Simulation summary

MgRh$_{4}$Zn$_{3}$ in R$\bar{3}$m, (11$\bar{2}$0) surface, t$_{film}$ = 10.6 Å / LDA / density of states N(E) averaged over approximately E$_{F}$ ± 0.2 eV 0.967 states/eV per atom
Ba2SrBr6 in P31m, neutral Sr interstitial, 27-atom cell, from the pure elements / r²SCAN (remark: doubtful) / ΔE$_{f}$ 2.38 eV
Ag2CuSbSe4 in I-42m, (100) surface, 8.6 Å film / HISS / computed band gap 0.00 eV
magnesium iodide in R$\bar{3}$m, nanosheet, 1L / rVV10 / ionization potential (IP) 6.49 eV
Ag$_{4}$Cu, thin (0001)-oriented layer, ~11 Å thick ({111} of the parent cubic lattice), outermost Ag replaced by Au / LDA / density of states N(E) averaged over approximately E$_{F}$ ± 0.2 eV 0.294 states/eV per atom
Pd$_{3}$AuSn$_{2}$Sb$_{6}$ in R$\bar{3}$, neutral antisite Pd on the Sn sublattice, 24 atoms per supercell, pure elements as reference / HSE06 (remark: doubtful: it includes the strain energy of another functional's geometry) / ΔE$_{f}$ 0.10 eV
K$_{3}$BAs$_{2}$ in C2/c, (110) surface, t$_{film}$ = 12.6 Å / HISS / ionization potential (IP) 3.32 eV
Y$_{2}$PdAu$_{3}$Ga$_{4}$ in P$\bar{4}$m2, neutral antisite Au on the Y sublattice, 30 atoms per supercell, pure elements as reference / optPBE-vdW (remark: doubtful: it includes the strain energy of another functional's geometry) / ΔE$_{f}$ 3.00 eV
Ta2Rh5Ni in Pbam, neutral Ni vacancy, 32-atom cell, from the pure elements / GGA-PBEsol / ΔE$_{f}$ 2.52 eV
Au$_{2}$Ag$_{7}$ in P$\bar{6}$2m / PET-OMat-S (machine-learned potential) / ΔH$_{f}$ -0.02 eV per atom
In$_{7}$N$_{2}$P$_{2}$Sb$_{3}$ in R3m / r²SCAN / density of states N(E) averaged over approximately E$_{F}$ ± 0.4 eV 0.117 states/eV per atom
MoGeO$_{4}$ in I4$_{1}$md / PET-OMat-S (machine-learned potential) / average volume per atom 10.9 Å³/atom